Computed values

Ge2ZrTiO6 (P4mm) | PBEsol | theoretical band gap: 1.61 eV